Calculated properties

| Compound | Space group | Method | Formation energy per atom [eV/atom] | experiment |
|---|---|---|---|---|
| Ni₃Ge | P6₃/mmc, #194 | r²SCAN | -0.21 | Ni3Ge (Pm-3m): formation enthalpy -117 kJ/mol, or -0.303 eV/atom |
| Hf₂Pd₂In | P4/mbm, #127 | r²SCAN | -0.68 | - |
| Sn₆GeO₈ | P6₃mc, #186 | r²SCAN | -1.45 | - |
| CaPbTe₂ | P4/mmm, #123 | optB86b-vdW | -1.04 | - |
| Na₂Gd₂Sb₂Se₉ | C2/m, #12 | r2SCAN+rVV10 | -1.14 | - |
| LaMgNi₂Si₂ | P-3m1, #164 | r²SCAN | -0.63 | - |
| Ti₈O₁₃ | R-3, #148 | r²SCAN | -3.20 | - |
| Cu₂HfIn | Fm-3m, #225 | r²SCAN | -0.21 | - |